DFT results

- Al<sub>2</sub>GaAs<sub>3</sub> (P3m1, #156): DFT-PBEsol polycrystalline transverse sound velocity 3.101 km s⁻¹, elastic Debye temperature θ<sub>D</sub> 361.6 K
- SnGeC<sub>14</sub> (Amm2, #38): GFN1-xTB (tight binding) polycrystalline transverse sound velocity 6.920 km s⁻¹, elastic Debye temperature θ<sub>D</sub> 1183 K
- tetragonal perovskite rubidium tantalate: DFT (LDA) polycrystalline transverse sound velocity 3.863 km s⁻¹, elastic Debye temperature θ<sub>D</sub> 546.1 K
- Ga2AlP2As (P3m1): DFT-PBEsol polycrystalline transverse sound velocity 3.445 km s⁻¹, elastic Debye temperature θ<sub>D</sub> 412.7 K
- W<sub>2</sub>VNb (C2/m, #12): DFT-PBE polycrystalline transverse sound velocity 2.325 km s⁻¹, elastic Debye temperature θ<sub>D</sub> 310.0 K
- CsCl-type ruthenium monosilicide (Pm-3m, #221): revPBE polycrystalline transverse sound velocity 3.448 km s⁻¹, elastic Debye temperature θ<sub>D</sub> 490.6 K
- Zn<sub>3</sub>Mg<sub>2</sub>O<sub>5</sub> (Imm2, #44): DFT-PBEsol polycrystalline transverse sound velocity 3.022 km s⁻¹, elastic Debye temperature θ<sub>D</sub> 444.2 K
- zinc-blende lithium bromide: PBE+D3(BJ) polycrystalline transverse sound velocity 1.429 km s⁻¹, elastic Debye temperature θ<sub>D</sub> 165.2 K [measured: LiBr (Fm-3m): Debye temperature 340 K; LiBr (NaCl structure, Fm-3m): transverse speed of sound 2.072 km/s (polycrystal, derived from elastic constants and density, VRH average)]
- TiSi3O8 (P2/m): DFT-r2SCAN polycrystalline transverse sound velocity 6.671 km s⁻¹, elastic Debye temperature θ<sub>D</sub> 1081 K
- rock-salt SiC (Fm-3m): DFT-r2SCAN polycrystalline transverse sound velocity 7.773 km s⁻¹, elastic Debye temperature θ<sub>D</sub> 1261 K [measured: SiC (phase not stated): transverse speed of sound 7.5 km/s (ceramic, 298 K, hot-pressed), Debye temperature 1150 K (300 K)]
- diamond-cubic germanium: DFT-PBE polycrystalline transverse sound velocity 2.936 km s⁻¹, elastic Debye temperature θ<sub>D</sub> 335.1 K [measured: transverse speed of sound 3.26 km/s, Debye temperature 370 K (diamond structure, approximate value)]
- InYN<sub>2</sub> (P2<sub>1</sub>/m, #11): PET-OMAD-S (machine-learned potential) polycrystalline transverse sound velocity 3.681 km s⁻¹, elastic Debye temperature θ<sub>D</sub> 511.4 K
- ZnCd<sub>3</sub>Se<sub>4</sub> (Pc, #7): PET-OMAD-S+D3(BJ) (machine-learned potential) polycrystalline transverse sound velocity 1.666 km s⁻¹, elastic Debye temperature θ<sub>D</sub> 189.5 K
- HgCsSb (P6<sub>3</sub>/mmc, #194): DFT-PBE (remark: doubtful: the smearing may have much effect on the result) polycrystalline transverse sound velocity 1.226 km s⁻¹, elastic Debye temperature θ<sub>D</sub> 116.9 K
- Mg<sub>4</sub>CdSSe<sub>4</sub> (Imm2, #44): DFT-PBEsol polycrystalline transverse sound velocity 2.077 km s⁻¹, elastic Debye temperature θ<sub>D</sub> 235.6 K
- Hf<sub>3</sub>ZrO<sub>8</sub> (I-42d, #122): MACE-MPA-0 (machine-learned potential) polycrystalline transverse sound velocity 2.425 km s⁻¹, elastic Debye temperature θ<sub>D</sub> 334.7 K
- SnTi<sub>2</sub>SiO<sub>8</sub> (Pmmm, #47): DFT-PBEsol polycrystalline transverse sound velocity 4.722 km s⁻¹, elastic Debye temperature θ<sub>D</sub> 721.3 K
- Bi<sub>3</sub>Ni<sub>4</sub>Sb (P-3m1, #164), ordered P-3m1 structure with 50% unlike-atom pairs: MACE-MPA-0 (machine-learned potential) polycrystalline transverse sound velocity 2.083 km s⁻¹, elastic Debye temperature θ<sub>D</sub> 257.2 K
- TiSi (titanium monosilicide) (Cmmm, #65): DFT-PBEsol polycrystalline transverse sound velocity 3.608 km s⁻¹, elastic Debye temperature θ<sub>D</sub> 497.8 K
- rhombohedral sodium metaniobate (R3c, #161): DFT-r2SCAN polycrystalline transverse sound velocity 3.392 km s⁻¹, elastic Debye temperature θ<sub>D</sub> 493.6 K
- In<sub>2</sub>PAs (R3m, #160): DFT-PBE polycrystalline transverse sound velocity 2.367 km s⁻¹, elastic Debye temperature θ<sub>D</sub> 258.5 K
- GeSi7C8 (P3m1): DFT-PBEsol polycrystalline transverse sound velocity 7.082 km s⁻¹, elastic Debye temperature θ<sub>D</sub> 1059 K
- AlSc<sub>4</sub>N<sub>5</sub> (Immm, #71): DFT-r2SCAN polycrystalline transverse sound velocity 6.227 km s⁻¹, elastic Debye temperature θ<sub>D</sub> 925.6 K
- Al<sub>2</sub>GaB<sub>3</sub>N<sub>6</sub> (P3m1, #156): DFT-PBEsol polycrystalline transverse sound velocity 5.909 km s⁻¹, elastic Debye temperature θ<sub>D</sub> 966.1 K